Computed values

formula; case; functional; remark; C_Q(¹⁷O) [MHz]; asymmetry ηQ of the quadrupole coupling tensor
amorphous InGaZnO4 with a low mass density of 5.53 g cm⁻³; "O atom (of a hydroxyl; neighbours In at 2.10 Å (which has 5 O), In at 2.10 Å (6 O); H at 0.990 Å; 0.99 Å from the defect) at interstitial H (charge +1; as a hydroxyl; nearest metals Ga at 2.5 Å, In at 2.7 Å, In at 2.7 Å, In at 2.8 Å and Zn at 3.1 Å)"; HSE06 on r²SCAN geometries; "such values missed their lab check; a learned potential made the glass; the sign means little, as η is near 1"; 6.29; 0.80